First-principles data

Crystal & Symmetry & Method & Remark & net magnetization [μ_B/atom] \\
\hline
Ag₃Pd₄Zn & R-3m & DFT (PBEsol) & - & 0.00 \\
O₉Rb₄Re₂ & C2 & DFT (r2SCAN) & - & 0.00 \\
Ni3Cu5Zn5Ga2 & P4mm & DFT (r2SCAN) & the magnetic order is undecided & 0.01 \\
BaS₇Tl₄ & Pmn2₁ & r2SCAN+rVV10 & - & 0.00 \\
MnP-type AsCo & - & DFT (r2SCAN) & - & 0.17 \\
Al₂As₄SiZn & I-4 & r2SCAN+rVV10 & - & 0.00 \\
HfO₆SrTaTl & P4/nmm & DFT (r2SCAN) & - & 0.00 \\
Al₂As₄MgSi & I-42m & DFT (r2SCAN) & - & 0.00 \\
Pt2SnO6 & P21/c & hybrid DFT (HSE06) & - & 0.00 \\
Al₈As₉Si₁₅ & P-4m2 & DFT (r2SCAN) & - & 0.00 \\
ordered Ta₀.₅Nb₀.₅Re & Fm-3m & DFT (r2SCAN) & - & 0.00 \\
MgN₂Nb & P6₃/mmc & DFT (r2SCAN) & - & 0.00 \\